crystal & symmetry & method & result \\
\hline
Ca2Zn2Ga & No. 15 & r²SCAN & plasma frequency 3.12 eV; RMS Fermi velocity 4.93 ×10⁵ m/s; electrical resistivity times electron MFP 26.7 ×10⁻¹⁶ Ω m²; lowest plasma frequency ωp 3.00 eV; maximum plasma energy ħω_p 3.32 eV; product of bulk resistivity and mean free path (ρ0λ) along the optimal axis 24.5 ×10⁻¹⁶ Ω m² \\
SrNi3 & No. 63 & r²SCAN & minimum Ni–Ni interatomic distance 2.33 Å; nearest-neighbour Sr–Ni distance 2.89 Å \\